Task: estimate the r2SCAN meta-GGA result for Au4Ca3Sr2 in P21/c, monoclinic.
Answer: average Bader volume of Sr 21.5 Å3, average Bader volume of Ca 15.1 Å3 and average Bader volume of Au 40.7 Å3